Simulation summary

When MoTaN₂ [P6₃/mmc] is calculated with LAK, the cell volume per atom is 10.7 Å³ per atom.
We ran GFN1-xTB (tight binding) on 2H-GaAs (-1.6% uniaxial strain along [1-100]) and found that its strain energy is 1.575 meV per atom and its tension-positive uniaxial stress is -1.334 GPa.
When tetragonal ZrO₂ (+3.6% biaxial strain in the (001) plane) is calculated with GW (G0W0 from LDA), the theoretical electronic band gap is 4.92 eV. In the lab, unstrained ZrO2 (tetragonal, P42/nmc) shows a band gap of 5.8 eV.
When NbWAl₁₀ [P312] (+2% biaxial strain in the (0001) plane) is calculated with DFT (r2SCAN) (remark: doubtful), the mean density of states in a window of roughly ±0.4 eV centred on EF is 0.279 states/eV per atom.